Calculated properties

orthorhombic Y2Co2Ga (Immm) by DFT (r2SCAN) => total magnetic moment per atom 0.48 Bohr magnetons per atom
monoclinic K2CeS3 (C2/m) by r2SCAN+rVV10 => E_f -1.85 eV atom⁻¹
tetragonal CrTiSnO6 (P4_2nm) by r2SCAN+U => energy above the ground-state hull 67 meV per atom, density 5.44 g/cm^3, DFT+SOC formation energy -2.380 eV atom⁻¹
IrSi4P4 (P1) by DFT (r2SCAN) => reflectance trough wavelength 700 nm, reflectance at the dip minimum 21 %
monoclinic SrTaO2N (Cc) by r2SCAN shifted to the HSE06 gap => computed onset–gap separation (E_onset − E_gap) 0.21 eV, threshold energy for direct absorption of 10 per micrometer 3.24 eV, 589 nm absorption coefficient due to k-conserving transitions 0.00 per μm, photovoltaic efficiency limit of a 0.5 μm film from direct optical transitions 10.9 %
rhombohedral In5Cl9 (R-3c) by r2SCAN+rVV10 shifted to the HSE06 gap => static refractive index n(0) 2.04, ion-clamped dielectric constant 4.15, real refractive index (589 nm) 2.11, birefringence Δn at long wavelengths 0.013, birefringence (λ = 589 nm) 0.011, Abbe number 19
Sr2Fe2As2N (C2/m) by hybrid DFT (HSE06) => computed lowest direct bandgap 1.27 eV
tetragonal MnPd5Al2 (I4/mmm) by DFT (r2SCAN) (remark: metallic, and in good metals electrons carry most of the heat) => B/G 2.71, compressional wave velocity 5.11 km s⁻¹, v_t 2.54 km s⁻¹, average elastic wave velocity v_m 2.85 km s⁻¹, θ_Debye 348 K, minimum lattice thermal conductivity 0.95 W m-1 K-1
orthorhombic FeGaGe (Fddd) by DFT (r2SCAN) => stiffness coefficient c11 150 GPa, stiffness coefficient c12 64.4 GPa, stiffness coefficient c13 39.3 GPa, stiffness coefficient c22 161 GPa, stiffness coefficient c23 36.0 GPa, stiffness coefficient c33 166 GPa
tetragonal IrCuAg (P4/nmm) by DFT (r2SCAN) => mean Ir Bader volume 15.3 Å³, mean Cu Bader volume 11.3 Å³, mean Ag Bader volume 16.3 Å³
rhombohedral MgHfO3 (R-3) by DFT (r2SCAN) => first-neighbor distance r(Hf–O) 2.02 angstrom, first-neighbor distance r(Mg–O) 2.08 angstrom
tetragonal Sc5CuIn4 (P4/mmm) by DFT (r2SCAN) => C_abs/V of a small sphere in water (400–700 nm) 16 μm²/μm³, C_abs/V of a small sphere in water (700–1350 nm) 6.9 μm²/μm³
hexagonal PuIr6Si4 (P-6m2) by DFT (r2SCAN) => number of 3p electrons per silicon atom in filled states 2.7, DOS-weighted average of E − E_F over occupied Si 3p states -5.10 eV
orthorhombic AuGeTe (Pca2_1) by DFT (r2SCAN) => stiffness coefficient c11 125 GPa, stiffness coefficient c12 59.6 GPa, stiffness coefficient c13 52.5 GPa, stiffness coefficient c22 106 GPa, stiffness coefficient c23 55.5 GPa, stiffness coefficient c33 122 GPa
monoclinic Rb4Au2BrCl (P2/m) by r2SCAN+rVV10 => electron effective mass m* 0.43 m0
NpB2 (P6/mmm) by DFT (r2SCAN) => interband imaginary permittivity ε″ at 0.5 eV 53, interband imaginary permittivity ε″ at 0.75 eV 38, interband imaginary permittivity ε″ at 1 eV 36, interband imaginary permittivity ε″ at 1.25 eV 35, interband imaginary permittivity ε″ at 1.5 eV 27, interband imaginary permittivity ε″ at 2 eV 26